DFT results

Within DFT (r2SCAN), a Si vacancy close to the interface of a Si0.75Ge0.25 epilayer pseudomorphically strained to Si(001) (3.4 Å into the Si from interface 1) (remark: one site in one model; one charge is only metastable; the same calculation in HSE06 missed its lab check) is found to have a +2/+1 trap level above the Si0.75Ge0.25 valence band edge of -0.26 eV.

Within TASK, Ge_i near the HfO2/SiO2/Si0.75Ge0.25(001) interface (Si0.75Ge0.25 strained to Si) (0.9 Å into the Si0.75Ge0.25 from interface 4, the lower (001) face of Si0.75Ge0.25 against SiO2, bonded to 3 O at charge +2, bonded to 2 Si at charge -1) (remark: one site in one model; one charge is only metastable; its depth differs with its charge; the same calculation in HSE06 missed its lab check) is found to have a +2/+1 trap level above the Si0.75Ge0.25 valence band edge of -0.57 eV and a +2/0 trap level above the Si0.75Ge0.25 valence band edge of -0.46 eV.

an O vacancy with added F near the interface of SiO2 on Si0.75Ge0.25(001) strained to Si (0.3 Å into the Si0.75Ge0.25 from interface 1) was studied in DFT (r2SCAN) (remark: one site in one model; the same calculation in HSE06 missed its lab check), where its +1/-1 trap level above the Si0.75Ge0.25 valence band edge equals 0.41 eV.